First-principles data

wurtzite ZnO(10-10) face after fluorination to 11.9 F atoms per nm², F atom (in F5Mo; bonded to Mo, and to Zn of the surface; F-Mo 2.09 Å, F-surface Zn 1.91 Å) of reacted MoF6 (split into F5MoO (with O from the slab, on Zn) and F (on Zn)), θ = 0.75 nm⁻² / r²SCAN+rVV10 (remark: the surface is metastable, as it has a lower form; other products may be lower) / height along the surface normal, measured from the adsorbate-free slab's topmost heavy atom 0.9 Å
bare β-Si3N4(0001), F atom (bonded to Si of the surface; F-surface Si 1.59 Å; one of 3 alike) of reacted SF6 (split into F2S (on N) and 4 × F (on Si)), coverage 0.67 per nm² / r²SCAN+rVV10 (remark: the surface is metastable, as it has a lower form; other products may be lower) / height along the surface normal, measured from the adsorbate-free slab's topmost heavy atom -0.4 Å
H-covered Ge(100)-p(2×1) with all dimers doubly occupied (one H per dimer Ge), N atom (in C8H24N4Ta; bonded to 2 C and Ta; N-C 1.45 Å, N-Ta 1.97 Å; one of 3 alike) of the adsorbed product of the step Ge-H* + Ta(NMe2)5 → Ge-Ta(NMe2)4* + HNMe2, θ = 0.78 nm⁻² / r²SCAN+rVV10 (remark: the product may have lower forms) / height along the surface normal, measured from the adsorbate-free slab's topmost heavy atom 2.8 Å
surface-hydroxylated m-HfO2(001) (7.6 OH_br/nm²), F atom (bonded to Hf of the surface; F-surface Hf 1.97 Å) of reacted NF3 (split into NO (with O from the slab, on O) and 3 × F (on Hf)), θ = 0.95 nm⁻² / r²SCAN+rVV10 (remark: other products may be lower) / height along the surface normal, measured from the adsorbate-free slab's topmost heavy atom 0.7 Å